DFT results

| compound | system | method | remark | energy barrier for polarization reversal [meV per formula unit] |
|---|---|---|---|---|
| wurtzite GaN with Sc on 8.33% of the cation sites | (0001) film at +3% biaxial strain, one quasi-random Ga44Sc4N48 cell, uniform polarization reversal through the layered hexagonal structure | HSE06 on r²SCAN+rVV10 geometries | not checked against measurements | 378.2 |